Simulation summary

We ran r²SCAN on a palladium substitutional on hafnium (PdHf) in monoclinic hafnium oxide (charge state 0) and found that its QTAIM charge on one O atom 2.0 Å away from the defect center (3rd highest of the 3 different values there) is -1.19 e, its Bader charge of O (mean over 2 atoms 2.0 Å from the defect's centre, the 2nd highest in value of 3 sorts there) is -1.10 e, its QTAIM charge on one O atom 2.0 Å away from the defect center (highest of the 3 different values there) is -1.06 e, its Bader charge of one O atom 2.1 Å from the defect center is -1.21 e, its Bader charge of one O atom 2.2 Å from the defect center is -1.22 e and its Bader charge of one O atom 2.8 Å from the defect center is -1.29 e. We ran LAK on r2SCAN geometries on a Ga atom (bonded to 5 O at 1.83 to 2.14 Å) in amorphous In-Ga-Zn oxide (In:Ga:Zn = 1:2:1) (defect-free, quenched sample 3) (remark: such values missed their lab check; a learned potential made the glass) and found that its ⁷¹Ga quadrupole coupling constant (C_Q) is -25.6 MHz. When a Ga atom (neighbours O at 1.89, 1.97, 1.98 and 2.04 Å; H at 1.57 Å; nearest metal Zn at 2.67 Å; 1.57 Å from the defect) at interstitial H (charge -1; as H on metal; nearest metals Ga at 1.6 Å, In at 2.5 Å, In at 2.8 Å, In at 3.1 Å and Ga at 3.2 Å) in InGaZnO4 (amorphous) is calculated with HSE06 on r2SCAN geometries (remark: such values missed their lab check; a learned potential made the glass; usually not the lowest form at this charge), the ⁷¹Ga quadrupole coupling constant (C_Q) is -28.2 MHz and the EFG asymmetry parameter η is 0.53. When the model's 49 O atoms bonded to three Hf in the monoclinic HfO2(010) in a stack of monoclinic HfO2(010) between W(110) electrodes is calculated with PBEsol on r2SCAN geometries (remark: atoms' shifts narrowly missed their lab check; one small model of the interface; the shift's zero is unsure by a few tenths of an eV), the average initial-state O 1s BE shift vs. the mean BE in m-HfO2(010) at 3–5.5 Å from the metal is -0.25 eV, the minimum initial-state O 1s core-level shift relative to the mean line position 3 to 5.5 Å from the metal in monoclinic HfO2(010) is -0.67 eV and the maximum initial-state O 1s core-level shift relative to the mean line in monoclinic HfO2(010) at 3 to 5.5 Å from the metal is 0.09 eV. We ran RPBE ΔSCF on r2SCAN+rVV10 geometries on a surface Ir atom (bonded to 9 Ir, and to Zr of the adsorbate; level with the adsorbate-free surface's top heavy atom; one of 2 alike) beside intact adsorbed Zr(NMe2)4 on Ir(111) (clean surface) (adsorption density 0.98 nm⁻²) (remark: its lab check passed, but had no case like this) and found that its Ir 4f7/2 binding energy (referenced to the Fermi level, calibrated to one measured line) is 60.27 eV and its Ir 4f7/2 chemical shift referenced to the substrate's own Ir 4f7/2 line is -0.54 eV. We ran rev-vdW-DF2//r2SCAN+rVV10 on the reaction Mo(cht)(CO)3 → Mo(cht)(CO)2* + CO* (Mo(cht)(CO)3 = tricarbonyl(cycloheptatriene)molybdenum) at a full inhibitor layer of 3-hexyne (bound by hexyne → C6H9* + ½ H2; 3.3 per nm²) on bare Mo(110) (1.54 nm² cell) (remark: not checked against measurements) and found that its energy of the adsorbed products relative to the separated reactants is -0.13 eV. We ran r²SCAN on the Σ9 (110) twist grain boundary in bcc W (remark: not checked against measurements) and found that its work of separation relative to the crystal's relaxed free surfaces is 5.46 J m⁻² and its bulk cleavage energy on the grain boundary planes is 7.06 J m⁻². We ran r2SCAN+rVV10//rev-vdW-DF2 on niobium monoxide (NbO) (Pm-3m) (remark: not checked against measurements; has imaginary modes) and found that its harmonic formation free energy at 200 °C relative to solid Nb and gaseous O2 at 1 bar is -2.031 eV atom⁻¹, its harmonic formation free energy at 300 °C relative to solid Nb and gaseous O2 at 1 bar is -1.983 eV atom⁻¹ and its harmonic formation free energy at 400 °C relative to solid Nb and gaseous O2 at 1 bar is -1.936 eV atom⁻¹.